* monoclinic Bi1 In2 Sb1 Te6 (Cm): r²SCAN+D3(BJ) shortest distance from In to its first shell of neighbours 2.925 Å, longest distance from In to its first shell of neighbours 3.097 Å
* InGaAl4P2As4 (Cm): DFT (r2SCAN) shortest distance from In to its first shell of neighbours 2.546 Å, longest distance from In to its first shell of neighbours 2.612 Å
* monoclinic Al1 In3 P3 Sb1 (Pm): DFT (r2SCAN) shortest distance from In to its first shell of neighbours 2.555 Å, longest distance from In to its first shell of neighbours 2.791 Å
* In3AlS6 (Cm): r²SCAN+D3(BJ) shortest distance from In to its first shell of neighbours 2.472 Å, longest distance from In to its first shell of neighbours 2.740 Å
* monoclinic Al2 In1 N6 Sc2 Y1 (Cm): DFT (r2SCAN) shortest distance from In to its first shell of neighbours 2.255 Å, longest distance from In to its first shell of neighbours 2.382 Å
* AlInSi2S6 (Cm): r²SCAN+D3(BJ) shortest distance from In to its first shell of neighbours 2.649 Å, longest distance from In to its first shell of neighbours 2.900 Å
* thortveitite-type indium pyrosilicate: DFT (r2SCAN) shortest distance from In to its first shell of neighbours 2.123 Å, longest distance from In to its first shell of neighbours 2.253 Å
* monoclinic In1 K1 S1 (P2$_{1}$/m): DFT (r2SCAN) shortest distance from In to its first shell of neighbours 2.635 Å, longest distance from In to its first shell of neighbours 2.896 Å
* monoclinic Au1 Ba2 In3 (Cm): DFT (r2SCAN) shortest distance from In to its first shell of neighbours 2.909 Å, longest distance from In to its first shell of neighbours 3.229 Å
* monoclinic In4 Sn1 (C2/m): DFT (r2SCAN) shortest distance from In to its first shell of neighbours 3.251 Å, longest distance from In to its first shell of neighbours 3.748 Å
* monoclinic As1 In3 S3 (Cm): hybrid DFT (HSE06) shortest distance from In to its first shell of neighbours 2.396 Å, longest distance from In to its first shell of neighbours 2.635 Å
* monoclinic In2 Ir1 (C2/m): DFT (r2SCAN) shortest distance from In to its first shell of neighbours 2.739 Å, longest distance from In to its first shell of neighbours 3.232 Å
* NaIn2GaI4 (P2/m): DFT (r2SCAN) shortest distance from In to its first shell of neighbours 3.462 Å, longest distance from In to its first shell of neighbours 3.499 Å